Computed values

Cu_In point defect close to the interface of amorphous HfO<sub>2</sub> on amorphous In<sub>3</sub>GaZn<sub>2</sub>O<sub>8</sub>, distance to interface 2 = 0.6 Å, in a-In<sub>3</sub>GaZn<sub>2</sub>O<sub>8</sub>, O coordination number 6 by DFT (r2SCAN) (remark: one site in one model; shallow levels aren't counted) → thermodynamically stable charge state with E<sub>F</sub> at the valence band maximum of amorphous In<sub>3</sub>GaZn<sub>2</sub>O<sub>8</sub> 0.00 e, stable charge state at the CBM of amorphous In<sub>3</sub>GaZn<sub>2</sub>O<sub>8</sub> -1 e